{"formula": "TaAg3", "sg": "P4/nmm", "xc": "PBEsol", "ΔHf [eV per atom]": 0.06}
{"formula": "Hf4Te3Se5", "sg": "Pm", "xc": "SevenNet-l3i5 (machine-learned potential)", "ΔHf [eV per atom]": -1.08}
{"formula": "Cr6PdGa", "sg": "Pm-3", "xc": "r2SCAN", "remark": "doubtful: a missing or small moment may come from starting with too little spin, or none", "ΔHf [eV per atom]": 0.30}
{"formula": "ZnAt2", "sg": "I-42d", "xc": "PBEsol", "ΔHf [eV per atom]": -0.56}
{"formula": "AgSn2InTe4", "sg": "Imma", "case": "ordered Imma structure with 46% unlike-atom pairs", "xc": "r2SCAN", "ΔHf [eV per atom]": -0.25}
{"formula": "HfTiW2Si4", "sg": "Pmmm", "xc": "HSE06", "ΔHf [eV per atom]": -0.16}
{"formula": "ordered GeSe0.25Te0.75", "sg": "Cm", "xc": "PBEsol", "ΔHf [eV per atom]": -0.13}
{"formula": "Na2CoS2", "sg": "Ibam", "xc": "PET-OMat-S (machine-learned potential)", "ΔHf [eV per atom]": -0.74}